Calculated properties

| compound | case | method | remark | ΔE_uptake of the ligand [eV] |
|---|---|---|---|---|
| α-AlF3(01-12) with an added AlF3 monomer | reaction Al* + CO(g) → Al(CO)* at the added Al atom (originally bonded to 5 F), 1.92 nm^2 surface supercell | HSE06-D3(BJ)//r²SCAN+rVV10 | not checked against measurements; a state may be metastable | 0.07 |
| chlorinated monoclinic HfO2(-111), with 9.2 Cl per nm² | reaction Hf(CH3)* + Cl* + CH4(g) → Hf(CH3)2* + HCl(g) at a top Hf atom (originally bonded to 4 O and 3 Cl), 1.31 nm² cell | ωB97M-V//r²SCAN+rVV10 | not checked against measurements; includes the strain of a crowded layer; may include a rearrangement of the surface | 2.11 |
| β-ZrF4(-111) slab | reaction ZrCl3* + F* + HCl(g) → ZrCl4* + HF(g) at a top Zr atom (originally bonded to 6 F), 1.80 nm^2 surface supercell | r²SCAN+rVV10 | not checked against measurements; a state may be metastable | 0.75 |
| clean wurtzite ZnO(10-10) surface | reaction Zn(CF3COO)* + CF3COOH(g) → Zn(CF3COO)2* + H* (on O) at a top Zn atom (originally bonded to 3 O), 1.34 nm^2 surface supercell | HSE06-D3(BJ)//r²SCAN+rVV10 | not checked against measurements; a state may be metastable | -1.89 |
| amorphous SiO2 containing 1.4 free OH per nm² | reaction Si* + CF3COOH(g) → Si(CF3COO)* + H* (on O) at a top Si atom (originally bonded to 4 O), 1.45 nm^2 surface supercell | HSE06-D3(BJ)//r²SCAN+rVV10 | not checked against measurements; one patch of a glass that a learned potential made; the site is in a strained three-membered ring; the surface is metastable, as it has a lower form | -1.66 |
| SrF2(111) | reaction Sr* + pyridine(g) → Sr(py)* (py = pyridine) at a top Sr atom (originally bonded to 7 F), 1.29 nm^2 surface supercell | RPBE//r²SCAN+rVV10 | not checked against measurements | -0.15 |
| HfF4(100) | reaction Hf(NMe2)* + F* + Ga(NMe2)3(g) → Hf(NMe2)2* + GaF(NMe2)2(g) at a top Hf atom (originally bonded to 6 F), 1.52 nm^2 surface supercell | HSE06-D3(BJ)//r²SCAN+rVV10 | not checked against measurements; a state may be metastable | 0.31 |
| amorphous GaF3 model | reaction Ga* + F* + Sn(acac)2(g) → Ga(acac)* + SnF(acac)(g) at a top Ga atom (originally bonded to 5 F), 1.39 nm^2 surface supercell | ωB97M-V//r²SCAN+rVV10 | not checked against measurements; one site of one small amorphous model | -1.19 |